We ran PBEsol on skutterudite nickel triphosphide and found that its formation energy is -0.40 eV atom⁻¹. In experiments on it, the formation enthalpy is -39.318 kcal/mol (298 K).
When cubic La2RuAlO6 (Fm-3m) is calculated with PBEsol (remark: doubtful), the formation energy is -2.78 eV atom⁻¹.